Simulation summary

1. ZnCdTe2 (No. 115): MACE-MPA-0 (machine-learned potential) Voigt–Reuss–Hill shear modulus 15.45 GPa, Young's modulus (Voigt–Reuss–Hill average) 41.03 GPa, c11 64.53 GPa, c12 18.44 GPa, c13 34.16 GPa, c33 55.64 GPa
2. MgHgCdTe3 (No. 156): PET-OMAD-S (machine-learned potential) Voigt–Reuss–Hill shear modulus 10.33 GPa, Young's modulus (Voigt–Reuss–Hill average) 28.42 GPa, c11 54.16 GPa, c12 33.88 GPa, c13 27.07 GPa, c33 58.92 GPa
3. K2AgCoCl6 (No. 164): DFT-r2SCAN Voigt–Reuss–Hill shear modulus 6.24 GPa, Young's modulus (Voigt–Reuss–Hill average) 16.46 GPa, c11 32.48 GPa, c12 10.29 GPa, c13 3.66 GPa
4. La4PdPtAl2 (No. 25): PET-OMat-S (machine-learned potential) Voigt–Reuss–Hill shear modulus 10.78 GPa, Young's modulus (Voigt–Reuss–Hill average) 30.36 GPa, VRH Poisson's ratio 0.409, polycrystalline longitudinal sound velocity 3.170 km/s, transverse sound velocity vt of the polycrystalline aggregate 1.246 km/s, Debye temperature ΘD from the average sound velocity 139.7 K